DFT results

Fe3CoPt2Ni6 in Pm
functional: EAM (force field)
bulk modulus B: 181 GPa

orthorhombic copper germanium selenide, Sn_Se (next to 2 Cu and 2 Ge), site fraction 1/15
functional: r2SCAN+rVV10
DOS within ~0.4 eV of EF: 0.214 states/eV per atom

SrLaCuSe3 in P21/m, (010) surface, 4.1 Å film
functional: PBEsol
ionization energy: 4.77 eV

SmRh in Pm-3m, (110) surface, 7.2 Å film
functional: PET-OMat-S (machine-learned potential)
surface formation energy: 1.07 J/m²

RbK3Cu2As2 in Pm, neutral H interstitial, 32-atom cell, from the pure elements
functional: PET-OMat-S (machine-learned potential)
defect formation energy: 0.59 eV

Cr3Si-type Ta3Pt
functional: BEEF-vdW
formation energy per atom: -0.37 eV atom⁻¹

Sr4CaS5 in I4/mmm
functional: PBEsol
V/N: 25.8 Å3/atom

Pd5Cu2Sb in Fmmm, Mn_Cu, site fraction 1/8
functional: r2SCAN
a-axis lattice constant: 9.266 Å
b lattice parameter: 9.267 Å
unit-cell edge length c: 11.34 Å
mean dopant-site bond length (CN = 9): 2.609 Å
per-atom volume change ΔV/V0: 0.812 %